Al/Ni-terminated NiAl(110) with adsorbed NCH2CHN
functional: optB88-vdW//rev-vdW-DF2
remark: the same calculation in rev-vdW-DF2 missed its lab check
E_form (ref. NH3(g), CH4(g), H2(g)): 2.31 eV

low-density a-InGaZnO4 (ρ = 5.24 g/cm³), Zn atom (bonded to 3 O at 1.80 to 2.04 Å), pristine, quenched model 6
functional: HSE06 on r2SCAN geometries
remark: such values missed their lab check; a learned potential made the glass; the sign means little, as η is near 1
⁶⁷Zn quadrupole coupling constant (C_Q): -52.7 MHz

gaseous ScCl, name: scandium monochloride
functional: ωB97M-V//ωB97X-D3(BJ)
remark: a ground state's spin is unsure; spin-contaminated
Eel(S = 1) − Eel(S = 0): 0.09 eV

gas-phase dissociation Rh(MeCp)(C2H4)⁺ → Rh(MeCp) + C2H4⁺
functional: ωB97M-V//ωB97X-D3(BJ)
remark: not checked against measurements
energy of dissociation at 0 K: 5.54 eV

cubic AlIr [#221], free-standing 1.82 nm thick (111) film, atomic layers: 21, termination: Al on both faces
functional: PBEsol on rescaled r2SCAN geometries
remark: this method missed its lab check on elements' work functions
work function: 4.74 eV

Ruddlesden-Popper Sr2TiO4 supercell (4 f.u.) containing 1 K on the Sr sublattice and 1 Ta on the Ti sublattice, lowest arrangement found, stress-free, space group Pmm2, the ideal Ruddlesden-Popper cell's axes a ≤ b
functional: DFT-LDA
remark: the same calculation in PBEsol on the r2SCAN+rVV10 structure missed its lab check
ion-clamped dielectric constant in the a direction: 4.91
relative permittivity at optical frequencies for E ∥ b: 4.91
electronic (ion-clamped) permittivity along c: 4.65

crystalline SiO2 in the α-cristobalite form, (101) face, with 4.9 F atoms/nm², ligand transfer F* + Si(CH3)4 → CH3* + SiF(CH3)3, which hands CH3 to a top Si atom (originally bonded to 3 O and 1 F), surface unit cell of 1.63 nm²
functional: rev-vdW-DF2//r2SCAN+rVV10
remark: not checked against measurements
E_ads before reaction (negative = bound): -0.29 eV
energy of reaction between the separated reactants and the separated products: -0.30 eV
energy of the adsorbed product state with respect to the separated reactants: -0.61 eV
product desorption energy: 0.31 eV

cubic ceric oxide, sodium interstitial, Δμi = 0 for all elements, relative to the elemental phases
functional: hybrid DFT (HSE06)
remark: a lower state may be missing; not checked against measurements
formation energy with the Fermi level at midgap: -0.33 eV
thermodynamically stable charge state at EF = E_VBM + Eg/2: 1 e
formation energy in the +1 charge state with the Fermi level at the valence band maximum: -2.14 eV

a free-standing (100) film of 8 cation layers cut from tetragonal (P42/nmc) ZrO2, indexed on a 3.6 × 3.6 × 5.2 Å cell, with 1 HF taken up on each face per 37 Å² cell
functional: r2SCAN+rVV10
remark: not checked against measurements; sensitive to the arrangement of H; the k-mesh can miss a band edge
energy from the valence band maximum to the vacuum level (average of both surfaces): 7.60 eV
electron affinity referenced to the mean vacuum level of the two surfaces: 3.05 eV
calculated energy band gap (counting any surface states): 4.55 eV

SiMe3(OH) adsorbed on hydroxylated monoclinic HfO2(-111), with 2.3 terminal OH and 2.3 bridging OH per nm², coverage 0.76 per nm², intact
functional: r2SCAN+rVV10
d_min(O_ads-Hf_surf): 2.26 angstrom
shortest hydrogen bond (O-H···O), adsorbate H to acceptor: 1.54 angstrom
largest-magnitude change in O-H bond length on adsorption (signed): 0.066 angstrom
largest-magnitude change in Si-O bond length on adsorption (signed): 0.020 angstrom

clean RuAl(110), C atom (bonded to H, 2 C and Ru, and to Ru of the surface) of intact adsorbed Ru(EtCp)2, adsorbed at a surface density of 1.00 × 10¹⁴ per cm²
functional: PBEsol ΔSCF on r2SCAN+rVV10 geometries
remark: its lab check passed, but had no case like this; partly dissociated, with a bond stretched by over 18%; at best metastable, as a reacted form is lower
binding energy of the C 1s photoemission line (zero at the Fermi level, calibrated using one measured line): 284.89 eV

intermediate in the aqueous cleavage of the Si-H bond of Si(OH)2F-H by HF2⁻, 3 further explicit waters, etchant at 1 mol/L, associative path; at this point: adduct
functional: ωB97M-V/SMD//B3LYP-D4
Si–H(leaving group) Wiberg bond index: 0.82
intrinsic atomic orbital partial charge on the central silicon atom: 1.72 e
q_IAO(leaving H): -0.26 e

Al-doped polar orthorhombic Hf0.5Zr0.5O2 (Pca2₁) with Al on 6.25% of cation sites and charge-compensating vacancies on 1.56% of O sites, (111)-oriented film at +1% epitaxial strain, biaxial, one Hf15Zr15Al2O63 special quasirandom structure, uniform switching in which polar layers become spacers and vice versa
functional: DFT (PBEsol)
remark: the same calculation in r2SCAN+rVV10 missed its lab check; another path to the same state is lower; real films switch at far lower fields
theoretical intrinsic coercivity from the steepest slope of the polarization-reversal path, forward: 11.3 MV/cm
Ec,int from the path's maximum slope, backward direction: 8.1 MV/cm

the reaction MoOCl4* → MoOCl3* + Cl* on Mo(321)
functional: harmonic transition-state theory on rev-vdW-DF2
remark: this method missed its lab check on barriers; it probably has a faster way to split; further bonds break past the saddle
log10 of the forward rate constant in s⁻¹ at 200 °C: 12.0
log10 of the forward rate constant in s⁻¹ at 300 °C: 12.1
log10 of the forward rate constant in s⁻¹ at 400 °C: 12.2
log10 of the site-normalized backward rate constant in s⁻¹ at unit coverages, 300 °C: -2.4
common logarithm of the reaction probability per molecule striking the surface from the gas at 300 °C: 0.0

defect complex V_O + 2 H near the heterointerface of an amorphous HfO2 film on amorphous InGaZnO4, at a depth of 0.8 Å in amorphous InGaZnO4 from interface 1
functional: DFT (r2SCAN)
remark: one site in one model; the passivant doesn't stay bonded at the defect; this method missed its lab check
r(O-H) at charge +4: 0.983 angstrom
ωe of the O-H stretch, charge state +4: 3376 cm^-1
anharmonic O–H stretching frequency, charge state +4: 3084 cm^-1
harmonic O-D stretch wavenumber at charge state +4: 2458 cm^-1
anharmonic O-D LVM wavenumber, q = +4: 2305 cm^-1

hydrogenated amorphous SiCN with 39 atomic percent hydrogen (simulated as Si36N22C28H54), reaction Si-N + HF → Si-F + H-N of one molecule with one Si-N bond, bond with min. ETS among those tested
functional: PBE0-D3(BJ) on r2SCAN+rVV10 geometries
remark: barely checked against measurements; the glass is a bond-switching model; probably about 0.2 eV too low, to judge by coupled cluster on molecules; the molecule may have easier ways to react
Ea (from the molecule's lowest state next to the bond): 0.45 eV

diamond cubic elemental silicon, substitutional sulfur dopant, M_tot = 0 μ_B at q = +2, M_tot = 1 μ_B at q = +1
functional: DD-r2SCAN
remark: such values missed their lab check
vertical photoluminescence energy for electron capture at charge +2: 0.66 eV
E_abs for electron photoemission to the conduction band from q = +1 (vertical): 0.72 eV
vertical emission energy for radiative capture of a hole by the defect in charge state +1: 0.43 eV
vertical optical ionization energy, hole to the valence band, initial charge state +2: 0.49 eV

alpha-Al2O3 [R-3c], C on O's site next to a vacancy of O, charge -1, spin 1/2, about C1 symmetry, nucleus: Al with 5 O at 1.86 to 1.97 Å, with the most spin
functional: PBEsol on HSE06 geometries
remark: the isotropic part lacks core polarization
a_iso(²⁷Al): 329 MHz
²⁷Al dipolar hyperfine coupling b (A∥ = a_iso + 2b): 18.4 MHz

perovskite SrSnO3, (110) film at -2% biaxial strain, space group Pnma
functional: HSE06 on r2SCAN+rVV10 geometries
remark: not checked against measurements
calculated energy band gap: 3.90 eV

splitting of SiCl3CH3* into co-products CH3* and SiCl3* on the (0001) face of ruthenium
functional: rev-vdW-DF2
remark: not checked against measurements
reaction energy at infinite separation of the adsorbed species: -1.44 eV

zinc-blende InAs [F-43m], Gd on In's site, in the growth that favours it most, with chemical potentials relative to the elements of -3.64 eV for Gd and -0.72 eV for In
functional: r2SCAN+rVV10 with HSE06 band edges
remark: the guest's 4f shell is frozen; not checked against measurements
formation energy in the 0 charge state with the Fermi level at the valence band maximum: 1.76 eV
formation energy with the Fermi level at midgap: 1.76 eV

3C-carborundum, yttrium atom occupying a carbon lattice site
functional: DFT (r2SCAN)
net atomic charge of Y from Bader analysis, defect charge state +4: 1.69 e
net atomic charge of Y from Bader analysis, defect charge state +3: 1.61 e
net atomic charge of Y from Bader analysis, defect charge state +2: 1.53 e
net atomic charge of Y from Bader analysis, defect charge state 0: 1.42 e

nitrided SiO2 on Si(110), Si dangling bond (backed by three Si, a centre of the Pb family) near the interface, 0.8 Å into the Si from interface 1
functional: HISS
remark: one site in one model; the same calculation in HSE06 failed its lab check
effective electron correlation energy, U_eff, of the defect in charge state 0: 1.13 eV

beta-trisilicon tetranitride, carbon atom occupying a nitrogen lattice site neighboring a phosphorus atom occupying a silicon lattice site, charge +1, spin 1/2, on the N site with 3 Si at a mean 1.73 Å, about Cs symmetry, nucleus: Si with 4 N at 1.72 to 1.78 Å, 4.28 Å from the atom with the most spin, mean of 2 alike
functional: r2SCAN on HSE06 geometries
remark: the isotropic part lacks core polarization
isotropic ²⁹Si hyperfine parameter A_iso: -2.02 MHz
silicon-29 dipolar hyperfine coupling constant (A∥ − A_iso)/2: -0.48 MHz

gaseous RuO2(OSi(OSiH3)3)(OH)
functional: ωB97X-D3(BJ)
dipole moment: 1.25 D

isolated neutral Ca–Tc atom pair, pair energy minus the sum of the isolated-atom energies, lowest state found
functional: scalar-relativistic LDA
remark: not checked against measurements
interaction energy at a separation of 0.25 Å: 9035.9 eV
interaction energy at a separation of 0.3 Å: 5999.2 eV
interaction energy at a separation of 0.35 Å: 4104.7 eV
interaction energy at a separation of 0.4 Å: 2841.8 eV
interaction energy at a separation of 0.45 Å: 2036.7 eV
interaction energy at a separation of 0.5 Å: 1500.1 eV

interstitial hydrogen in amorphous indium gallium zinc oxide (In:Ga:Zn = 1:3:2), 168-atom cell, configuration 7, Fermi energy at the conduction band edge, ½H2 reference
functional: HISS
remark: a learned potential made the glass; not checked against measurements
defect formation energy at the lowest-energy site, q = +1: -0.09 eV
formation energy at the most stable site in charge state -1 (hydride only at charge -1): -0.18 eV
defect formation energy at the lowest-energy site (q = -1, OH beside two trapped electrons): -0.29 eV

Hf0.5Zr0.5O2 (Pca2₁) doped with Ge at 6.25% of the cation sublattice, lattice-matched to the polar phase's (001) plane under -2% biaxial strain, own minimum-energy orientation, cation disorder from a single Hf15Zr15Ge2O64 SQS
functional: DFT-LDA
remark: not checked against measurements
calculated energy band gap (counting any defect levels): 3.69 eV

Mo-substituted tetragonal WSi2(112) (Si-terminated, one Si → Mo, site depth 4.4 Å)
functional: rev-vdW-DF2
height h of Mo above the top atoms of the bare surface: -3.75 angstrom
shift of Mo from its lattice site: 0.66 angstrom
shortest Mo–W distance: 2.49 angstrom
shortest Mo–Si distance: 2.63 angstrom
Bader net atomic charge Q(Mo): 0.29 e
maximum host-atom displacement: 0.50 angstrom

dissociation of COBr2 into CBr2 and O in the gas phase
functional: CCSD(T)//ωB97X-D3(BJ)
remark: not checked against measurements
bond cleavage energy at 0 K: 7.17 eV

non-crystalline In-Zn oxide of metal composition In:Zn = 5:1, O atom (neighbours Zn at 2.05 Å (which has 5 O), In at 2.17 Å (4 O), In at 2.22 Å (4 O), In at 2.23 Å (5 O); 1.99 Å from the defect) at an O vacancy (charge +1; the missing O was bonded to 2 In and 1 Zn; nearest metals In at 1.6 Å, Zn at 2.1 Å, In at 2.5 Å, In at 2.6 Å and Zn at 2.7 Å)
functional: HSE06 on r2SCAN geometries
remark: not checked against measurements; a learned potential made the glass; it may ionize in a larger cell; this form is never the stable one in HSE06
¹⁷O a_iso: -96.0 MHz
¹⁷O hyperfine tensor eigenvalue closest to zero: -78.0 MHz
intermediate-magnitude principal value of the ¹⁷O hyperfine tensor: -80.0 MHz
¹⁷O hyperfine coupling Azz (largest-magnitude principal value): -130 MHz

freestanding anatase (I41/amd) TiO2 (110) slab with 6 cation layers, clean surface
functional: one-shot HSE06 on r2SCAN+rVV10 orbitals and geometries
remark: not checked against measurements
E_surf (mean of both faces): 1.16 J m-2